With DD-PBE0 on HSE06 geometries, we obtain for a vacancy–N defect pair (VAl–NO) in theta-alumina (C2/m) (charge +3, spin 1/2, on the Al site with 4 O at a mean 1.77 Å and the O site with 3 Al at a mean 1.83 Å, about Cs symmetry, nucleus: O with 3 Al at 1.78 to 1.86 Å, 3.75 Å from the atom with the most spin) a ¹⁷O Fermi contact term of -5.94 MHz, a ¹⁷O anisotropic hfi parameter (A∥ − a)/2 of -1.51 MHz, a quadrupolar coupling constant χ of oxygen-17 of 3.65 MHz and a spin density integrated over the atom's Voronoi cell of 0.008 electrons.